Calculated properties

Compound & Space group & Case & Method & Remark & Result \\
\hline
Im-3m Nb(110) on P3121 Te(10-10) & - & - & r2SCAN+rVV10 & this method failed a lab check: work of separation & ideal work of separation 2.93 J/m² \\
Fm-3m ScN(100) on I-42d CuAlS2(101) & - & - & r2SCAN+rVV10 with HSE06 band edges & - & VBO (ScN − CuAlS$_{2}$) 0.848 eV; CBO (ScN − CuAlS$_{2}$) -1.36 eV \\
film of AgAlTe$_{2}$(101) [I-42d] on CsHgF$_{3}$(110) [Pm-3m] & - & - & r2SCAN+rVV10 & - & ideal work of separation 1.53 J/m²; shortest interfacial contact distance 1.71 Å; interface dipole 0.219 eV \\
TaN in contact with CdSe(0001) & - & - & r2SCAN with HSE06 band edges & this method failed a lab check: a barrier's change between two contacts on one III–V crystal; this method failed a lab check: a barrier's change between two nitrides or other such compounds on Si or Ge & barrier height Φ$_{Bn}$ 0.136 eV; barrier height Φ$_{Bp}$ 1.28 eV \\
B4Ti3Zn & Pmmm, orthorhombic & - & r2SCAN & - & ρ$_{calc}$ 5.17 g/cm³; signed distance to the hull of all other phases (positive above) 14 meV per atom; cohesive energy of the solid 5.93 eV per atom; DOS at the Fermi level 0.18 per eV per atom \\
film of AgBr(100) [Fm-3m] on Zn$_{2}$SnO$_{4}$(010) [Imma] [spinel (110)], lattice match 2 & - & - & r2SCAN+rVV10 & - & ideal work of separation 0.833 J/m²; shortest interfacial contact distance 2.23 Å; interface dipole 0.289 eV \\
Cu(111) on C-ended W2C(110) (ζ-Fe2N structure) & - & - & r2SCAN+rVV10 & - & ideal work of separation 2.86 J/m²; effective work of adhesion min(W$_{sep}$, 2γ_metal) 2.86 J/m²; wetting angle 57.3 degrees; interface spacing 1.71 Å \\
film of La$_{2}$BiO$_{2}$(101) [I4/mmm] on Ce$_{2}$N$_{2}$Se(01-11) [P-3m1] & - & - & r2SCAN+rVV10 & - & shortest interfacial contact distance 2.32 Å; interface dipole -1.73 eV \\
film of TiO(20-1) [C2/m] on Cu(100) [Fm-3m], lattice match 3 & - & - & r2SCAN+rVV10 & - & ideal work of separation 2.27 J/m²; shortest interfacial contact distance 2.37 Å; work function of TiO minus that of Cu -1.83 eV \\
CaO(100) [Fm-3m]/BaGeF$_{6}$(11-20) [R-3m] junction & - & - & r2SCAN+rVV10 with HSE06 band edges & - & VBO (CaO − BaGeF$_{6}$) 4.52 eV; CBO (CaO − BaGeF$_{6}$) 1.28 eV \\
Ba$_{4}$As$_{2}$O(001) [I4/mmm]/NaNO$_{3}$(10-14) [R-3c] junction & - & - & r2SCAN+rVV10 with HSE06 band edges & - & VBO (Ba$_{4}$As$_{2}$O − NaNO$_{3}$) 4.09 eV; CBO (Ba$_{4}$As$_{2}$O − NaNO$_{3}$) 0.0948 eV \\
film of ScB$_{2}$(0001) [P6/mmm] on ScAlN$_{2}$(010) [Pmc2$_{1}$] [wurtzite (10-10)] & - & - & r2SCAN+rVV10 & this method failed a lab check: work of separation & ideal work of separation 3.07 J/m² \\
amorphous HfO$_{2}$ with an AlZn metal gate & - & - & r2SCAN & a learned potential made the glass & workfunction of the detached gate metal 4.12 eV; work of separation with slabs frozen at the interface geometry 1.72 J/m² \\
Ga$_{3}$AlN$_{4}$ & Pm & (010) slab & r2SCAN+rVV10 & - & surface formation energy 2.39 J/m² \\
film of PbZrO$_{3}$(001) [Pbam] on GaAs(110) [F-43m] & - & - & r2SCAN+rVV10 & - & ideal work of separation 0.760 J/m²; shortest interfacial contact distance 1.95 Å; interface dipole -1.75 eV \\
film of Fe(100) [Im-3m] on Zn$_{2}$SnO$_{4}$(010) [Imma] [spinel (110)] & - & - & r2SCAN+rVV10 & this method failed a lab check: work of separation & ideal work of separation 2.78 J/m² \\